HSE run on CsGaS2-mC16 [C2/c] finished: formation energy = -1.19 eV/atom
HSE run on Sb2O(SO4)2 [P41212] finished: formation energy = -1.34 eV/atom